Calculated properties

We ran r²SCAN+U on monoclinic NiV₂O₆·4H₂O (space group C2/c, No. 15) and found that its H 1s electron count per atom (filled states) is 0.4 and its band center ε_1s − E_VBM of occupied H states is -6.72 eV. When hexagonal Sr₅Mg₁₉Si₁₂ (space group P6̄2m, No. 189) is calculated with r²SCAN, the Si 3p electron count per atom (filled states) is 4.5 and the occupied Si 3p band centre relative to EF is -2.16 eV. When tetragonal Ba₂Pd₄AgSb₃ (space group P4̄m2, No. 115) is calculated with r²SCAN, the Sb 5s electron count per atom (filled states) is 1.7, the occupied Sb 5s band centre relative to EF is -9.57 eV, the Sb 5p electron count per atom (filled states) is 3.8 and the occupied Sb 5p band centre relative to EF is -2.94 eV. When BaCaCuS3 (space group C2/m) is calculated with r²SCAN, the Ba 5p electron count per atom (filled states) is 6.0, the occupied Ba 5p band centre relative to EF is -12.23 eV, the Cu 3d electron count per atom (filled states) is 9.6, the occupied Cu 3d band centre relative to EF is -2.43 eV, the S 3p electron count per atom (filled states) is 5.2 and the occupied S 3p band centre relative to EF is -2.05 eV. When La2CoGa2 (space group C2/m) is calculated with r²SCAN, the Ga 4s electron count per atom (filled states) is 1.2, the occupied Ga 4s band centre relative to EF is -6.31 eV, the Ga 4p electron count per atom (filled states) is 2.2 and the occupied Ga 4p band centre relative to EF is -1.96 eV. When tetragonal Y₅Ni₂As (space group I4/mcm, No. 140) is calculated with r²SCAN, the As 4p electron count per atom (filled states) is 4.0 and the occupied As 4p band centre relative to EF is -3.26 eV. When monoclinic Ra₆Se₅S (space group C2/m, No. 12) is calculated with r²SCAN+rVV10, the Se 4p electron count per atom (filled states) is 5.5, the band center ε_4p − E_VBM of occupied Se states is -0.66 eV, the S 3p electron count per atom (filled states) is 5.5 and the band center ε_3p − E_VBM of occupied S states is -0.80 eV. We ran r²SCAN+rVV10 on monoclinic PdV₂Te₆ (space group C2/m, No. 12) and found that its Pd 4d electron count per atom (filled states) is 9.2, its occupied Pd 4d band centre relative to EF is -3.16 eV, its V 3d electron count per atom (filled states) is 4.0, its occupied V 3d band centre relative to EF is -1.76 eV, its Te 5s electron count per atom (filled states) is 1.9 and its occupied Te 5s band centre relative to EF is -11.46 eV. When CsV2TeO8 (space group P-3) is calculated with r²SCAN, the Cs 5p electron count per atom (filled states) is 6.0, the occupied Cs 5p band centre relative to EF is -7.81 eV, the V 3d electron count per atom (filled states) is 3.0, the occupied V 3d band centre relative to EF is -5.06 eV, the Te 5s electron count per atom (filled states) is 1.0 and the occupied Te 5s band centre relative to EF is -10.01 eV. When tetragonal NiPd₂Pt (space group P4/mmm, No. 123) is calculated with r²SCAN, the Ni 3d electron count per atom (filled states) is 8.7, the occupied Ni 3d band centre relative to EF is -1.96 eV, the Pd 4d electron count per atom (filled states) is 9.3, the occupied Pd 4d band centre relative to EF is -3.05 eV, the Pt 5d electron count per atom (filled states) is 9.0 and the occupied Pt 5d band centre relative to EF is -3.24 eV. We ran r²SCAN on tetragonal ScMg₄Pd₅ (space group P4/mmm, No. 123) and found that its Sc 3d electron count per atom (filled states) is 1.8, its occupied Sc 3d band centre relative to EF is -2.65 eV, its Pd 4d electron count per atom (filled states) is 9.6 and its occupied Pd 4d band centre relative to EF is -3.41 eV. We ran r²SCAN on orthorhombic CaRu₂Sb₃ (space group Cmcm, No. 63) and found that its Ru 4d electron count per atom (filled states) is 7.6, its occupied Ru 4d band centre relative to EF is -2.64 eV, its Sb 5s electron count per atom (filled states) is 1.7, its occupied Sb 5s band centre relative to EF is -9.85 eV, its Sb 5p electron count per atom (filled states) is 3.5 and its occupied Sb 5p band centre relative to EF is -3.73 eV.